Simulation summary

Q: What does r2SCAN+rVV10 give for a (0001)-oriented surface of GeS2 (space group R-3m)?
A: The surface energy per unit area is 0.14 J/m^2.